Simulation summary

When an O atom (bonded to 3 In and 1 Ga at 1.82 to 2.24 Å) in melt-quenched amorphous InGaZnO4 (quench rate 270 K/ps) (undefected host, quenched structure no. 7) is calculated with r²SCAN with semicore states (remark: such values missed their lab check; a learned potential made the glass), the ¹⁷O quadrupole coupling constant (C_Q) is -2.66 MHz.